First-principles data

With AM05, we obtain for SnCu₂SbBi₂ (Cm, monoclinic) a density of states within about 0.2 eV of the Fermi energy of 0.335 states/eV per atom. Calculations on NbWCr₂ (Fm3̄m, cubic) with optB86b-vdW yield a mean atomic volume of 14.1 Å³ per atom. With DFT-PBEsol, we obtain for Hf₄AlC₂As (P6̄m2, hexagonal) an E_form of -0.89 eV per atom. Calculations on Cs₃K₃H₄F₂ (C2, monoclinic) with HSE12s yield a calculated Eg^dir of 4.019 eV. Calculations on TaCu₆Al₅ (Cmmm, orthorhombic) ((001) biaxial strain, ε = +0.8%) with DFT-PBEsol yield a density of states within about 0.4 eV of the Fermi energy of 0.397 states/eV per atom, an energy difference ΔE with respect to the unstrained lattice of 0.520 meV per atom and an avg. in-plane stress (+ = tension) of 0.587 GPa. With hybrid DFT (HSE06), we obtain for CuAgSbO3 (Pc) a mean atomic volume of 13.7 Å³ per atom. Calculations on Zr2TiVS8 (P-3m1) (at 2 GPa) with rev-vdW-DF2 yield a mean atomic volume of 19.2 Å³ per atom. With DFT (LDA), we obtain for ordered Ta₀.₅Nb₀.₅C (P6̄m2, hexagonal) (remark: doubtful) a mean Fermi velocity ⟨vF⟩ of 4.477 10⁵ m/s. Calculations on UAs2 (Pnma) (+2.4% biaxial strain in the (100) plane) with hybrid DFT (HSE06) yield a density of states within about 0.4 eV of the Fermi energy of 0.130 states/eV per atom, a spin polarisation near the Fermi level of 40.61 % and a maximum site-projected spin moment of 1.906 Bohr magnetons. Measurements on unstrained UAs2 (P4/nmm) find an ordered moment of 1.6 μB (for U, 4.2 K). With DFT (r2SCAN), we obtain for Mg₂CdHg₃O₆ (C2/m, monoclinic) a calculated Eg^dir of 2.045 eV. With MACE-MPA-0 (machine-learned potential), we obtain for Pb₂Cd₃SeTe₄ (I4mm, tetragonal) (remark: without LO-TO splitting) a highest phonon wavenumber at q = 0 (without LO–TO splitting) of 149 1/cm. With vdW-DF3-opt1, we obtain for Ti₂VAu (P4₂/mmc, tetragonal) a calculated electronic band gap of 0.00 eV.